DFT results

Calculations on the initial uptake of PCl3 with no inhibitor on bare Si(100), with buckled dimers (p(2×2)) versus amorphous Si2N2O with 1.7 NH2, 3.4 OH and 3.4 NH per nm² (precursor at 10 Pa) with transition-state theory on HSE06-D3(BJ)//r2SCAN+rVV10 (no better than guessing on published processes) (remark: r2SCAN+rVV10 missed its lab check on sticking probabilities; first steps on ideal surfaces, not a film's selectivity; one patch of a glass that a learned potential made; the slab has a lower form; this approach missed its lab check on selectivity; uptake on Si2N2O may be too high; uptake on bare Si may be too high) yield a log10 R_uptake(bare Si) − log10 R_uptake(Si2N2O) at 400 °C of 8.8, a log10 R_uptake(bare Si) − log10 R_uptake(Si2N2O) at 500 °C of 8.2 and a log10 R_uptake(bare Si) − log10 R_uptake(Si2N2O) at 600 °C of 7.8.